Computed values

Q: What does scalar-relativistic r²SCAN give for a pair of neutral V and Lu atoms in vacuum (pair potential normalized to the Coulomb repulsion of the bare nuclei, lowest electronic state obtained) (remark: not checked against measurements)?
A: The screening function (0.7 Å apart) is 0.0184, the screening function (0.8 Å apart) is 0.0120 and the screening function (0.9 Å apart) is 0.00784.

Task: estimate the rev-vdW-DF2 result for Zn adatom overlayer on Co(0001) (in-plane cell area 0.85 nm²) (remark: not checked against measurements; lies above a mixture of thinner and denser layers in rev-vdW-DF2).
Answer: mean adsorption energy per adsorbate (negative if bound) (4.7 per nm²) -1.44 eV, mean adsorption energy per adsorbate (negative if bound) (7.1 per nm²) -1.50 eV and mean adsorption energy per adsorbate (negative if bound) (9.4 per nm²) -1.50 eV

Task: estimate the ωB97M-V/SMD//B3LYP-D4 result for the first transition state in the aqueous cleavage of the Si-C bond of SiF3-CH3 (a cluster model of a low-k organosilicate) by OH⁻ (4 further explicit waters, etchant at 1 mol/L, associative path; at this point: Si-O forms and H transfer).
Answer: Si-C Wiberg bond order (bond to the leaving group) 0.85, intrinsic atomic orbital charge on the central Si 2.02 e, intrinsic atomic orbital charge on the leaving C -0.96 e and Si-O Wiberg bond order (forming bond) 0.04

Q: What does HSE06 hybrid DFT give for an O vacancy near the interface of the (001) face of monoclinic HfO2 on amorphous SiO2 (m-HfO2 side of interface 1, defect-interface separation 0.2 Å) (remark: one site in one model; shallow levels aren't counted; the defect moves or rebonds away from this site)?
A: The stable charge with the Fermi level at the VBM of monoclinic HfO2 is 2 e and the stable charge with the Fermi level at the CBM of monoclinic HfO2 is -2 e.